First-principles data

Q: What does rev-vdW-DF2 give for the transition state for diffusion of Cl into the Co/Si-terminated CoSi2(110) surface (1.2 Cl atoms/nm², between its most stable site on the surface and that up to 2.15 Å deep) (remark: the saddle leads to a state with a displaced host atom)?
A: The height of Cl relative to the top atomic plane of the clean surface is -2.29 Å, the distance between Cl and the closest Co atom is 2.06 Å, the distance between Cl and the closest Si atom is 2.15 Å and the Bader net atomic charge Q(Cl) is -0.91 e.